First-principles data

Within hybrid DFT (HSE06), BeCdO₂ [Pmn2₁, no. 31] is found to have a frequency of the lowest Γ-point optical mode (negative values denote imaginary frequencies) of 74.21 1/cm.

Al₇NAs₆ [R3, no. 146] was studied in DFT-PBEsol, where its hole eff. mass (directional harmonic avg.) equals 0.582 m_e, its modulus of rigidity (Hill average) equals 43.68 GPa, its E_Hill equals 111.4 GPa, its elastic tensor component C11 equals 149.3 GPa and its elastic tensor component C12 equals 52.18 GPa.

CsRbAgSb [Ama2, no. 40] (-1.5% biaxial strain parallel to (001)) was studied in GW (G0W0 from HSE06), where its theoretical direct gap E_g,dir equals 2.248 eV.

Within PET-OMat-S (machine-learned potential), Al₂WO₆ [P-31m, no. 162] (-3.6% (0001) biaxial strain, out-of-plane dimension fixed) is found to have an E(ε) − E(0) of 48.39 meV atom⁻¹ and a half-trace of the in-plane stress tensor (compression negative) of -24.18 GPa.